DFT results

At the r²SCAN level, La2Pd2Si3 (space group No. 63) shows a partial DOS of La 5d states at EF per eV and La atom of 0.56, a partial DOS of La 4f states at EF per eV and La atom of 0.059, a partial DOS of Pd 4d states at EF per eV and Pd atom of 0.27 and a partial DOS of Si 3p states at EF per eV and Si atom of 0.32.
According to r²SCAN, BaSr3Ag (space group P21/m) has a first-neighbor distance r(Sr–Ag) of 3.21 Å and a first-neighbor distance r(Ba–Ag) of 3.58 Å.